Computed values

orthorhombic Mg6Ca6Ba (space group #71) by anisotropic Eliashberg theory in PBEsol => Tc obtained by solving the anisotropic Eliashberg equations 0.0 K
Hf4CoGa (space group F-43m) by r2SCAN, from the optical spectrum => ħω_p (Drude) 1.45 eV
Sr3CdO4 (space group Pm-3m), (310) surface by r²SCAN => specific surface energy 0.81 J/m2
monoclinic RuCdO4 (space group #13), temperature: 300 by HSE => fractional four-phonon scattering rate Γ4/Γ_tot of heat-carrying phonons at 300 K from the HSE06 Boltzmann transport equation (BTE) 9.0 %, Λ50 at 300 K (phonon BTE, HSE06) 8.4 nm
trigonal Zn7CaO8 (space group #156) by Boltzmann equation in r2SCAN => r2SCAN Boltzmann-transport lattice thermal conductivity anisotropy (highest/lowest direction) at 300 K 1.12, κ_lat along the lowest-conductivity axis (T = 300 K, BTE, r²SCAN) 12.16 W m-1 K-1, mean phonon Γ/ω at 300 K (r2SCAN BTE) 1.46 %, BTE-calculated mean phonon thermal conductivity κph at 300 K using the r²SCAN functional 12.65 W m-1 K-1, mean phonon thermal conductivity κph at 300 K and 20 nm grain size calculated with the r2SCAN functional 4.88 W m-1 K-1
tetragonal Ga4GeAs2Te (space group #121) by phonons at Γ and the response to a field (r2SCAN+rVV10) => low-frequency dielectric constant used as input to AMSET 15.0, effective polar-mode energy Epo 29 meV
hexagonal Mn4Sr3BaO12 (space group #187) by r2SCAN+U => formation energy per atom -2.53 eV atom⁻¹
monoclinic Ti2ScN2 (space group #12) by r²SCAN => average volume per atom 12.1 Å3/atom
GdFeO3-type ZrBaS3, (101)-oriented surface by r2SCAN+rVV10 (remark: may be polar) => specific surface energy 0.75 J/m2
monoclinic HgLu2O4 (space group #12), (100)-oriented surface by r²SCAN => specific surface energy 0.67 J/m2
TaRh2 (space group Pnma) by r²SCAN => average volume per atom 15.1 Å3/atom
tetragonal AlBa3SbO7 (space group #107) by HSE => average volume per atom 14.6 Å3/atom
orthorhombic V6O13 (space group #69) by r²SCAN (remark: the magnetic order is undecided) => largest atom-resolved magnetic moment 0.77 μB, net magnetization 0.00 T, spin polarization ratio at the Fermi energy (absolute value) 0.00 %, energy change from FM to the most stable non-FM ordering -1 meV per magnetic atom
cubic InTe (space group #221) by r²SCAN => net magnetic moment μ 0.00 Bohr magnetons per atom
orthorhombic InYBa2Se5 (space group #36), temperature: 300 by Boltzmann equation in the hybrid HSE06 => orientationally averaged κph at T = 300 K from the BTE with HSE06 force constants 1.37 W m-1 K-1, phonon thermal conductivity κph in the direction where it is lowest, from the Boltzmann equation with HSE06 at 300 K 0.74 W m-1 K-1, ratio of κL along the most conductive direction to that along the least conductive at 300 K (Boltzmann transport, HSE06) 3.21, mean relative phonon linewidth at 300 K (BTE, HSE06) 1.75 %, coherence fraction κC/κL at 300 K (HSE06, BTE) 9.70 %
orthorhombic Al4NiSr (space group #51) by r²SCAN => 300 K resistivity of 8-nm-wide square nanowires from r2SCAN, corrected for spin-orbit interaction where applicable 39.1 micro-ohm cm, electron transport relaxation time τtr at 300 K (Drude model, r2SCAN, incl. any SOC correction) 17.9 fs, phonon contribution to the resistivity at 77 K from Ziman's formula with the r2SCAN functional and any spin-orbit coupling (SOC) correction 3.18 micro-ohm cm, unscreened plasma frequency (r2SCAN, spin-orbit corrected where applicable) 3.28 eV, r2SCAN phonon-limited temperature coefficient of resistivity α at 300 K with any correction for spin-orbit coupling 0.383 % per K, ratio of the largest to the smallest principal resistivity 1.42